DFT results

At the EAM (force field) level, FeCo$_4$Ni$_8$ (C2/m) shows a lowest optical phonon at the zone centre (negative if imaginary) of 81.58 cm⁻¹. According to SevenNet-l3i5+D3(BJ) (machine-learned potential), V$_2$CdBr$_6$ (C2/m) (remark: not the ground state) has a lowest optical phonon at the zone centre (negative if imaginary) of 38.24 cm⁻¹.